First-principles data

[PBEsol] (110)-oriented Cs₂ThH₂S₄ surface (P1̄), film thickness 6.5 Å: surface energy γ = 0.34 J m⁻²
[PBEsol] (100)-oriented BaPdGeSi₂ surface (I4mm), film thickness 8.8 Å: surface energy γ = 0.90 J m⁻²
[r2SCAN] (0001)-oriented Pt₇Au₂ surface (P3̄1m), film thickness 13.7 Å: surface energy γ = 1.57 J m⁻²
[r2SCAN] (110)-oriented ordered Mg₁.₅Zn₀.₅Au surface (P4/mmm), film thickness 11.7 Å: surface energy γ = 0.86 J m⁻²
[PET-OMat-S (machine-learned potential)] BaMg2Ga6 (Immm), (100) surface, 4.3 Å film: surface energy γ = 0.53 J m⁻²
[HSE06] (101̄0)-oriented Sc₂Fe₃Cu surface (P6₃/mmc), film thickness 8.3 Å (remark: doubtful: it includes the strain energy of another functional's geometry): surface energy γ = 1.52 J m⁻²
[HSE06] (110)-oriented K₂NiF₆ surface (Fm3̄m), film thickness 5.7 Å: surface energy γ = 0.18 J m⁻²
[r2SCAN] MgMo4Ir5 (P4/mmm), (110) surface, 7.8 Å film: surface energy γ = 3.07 J m⁻²
[PET-OMAD-S (machine-learned potential)] (010)-oriented Nb₄W₃ surface (Cm), film thickness 8.0 Å: surface energy γ = 3.17 J m⁻²
[LDA] (112̄0)-oriented ScAuGa surface (P6₃/mmc), film thickness 4.4 Å (remark: doubtful: it includes the strain energy of another functional's geometry): surface energy γ = 1.73 J m⁻²
[WC] (001)-oriented LiCaSb surface (Pnma), film thickness 8.2 Å: surface energy γ = 0.86 J m⁻²
[PBEsol] CaRhAsF (P4/nmm), (101) surface, 10.8 Å film: surface energy γ = 0.84 J m⁻²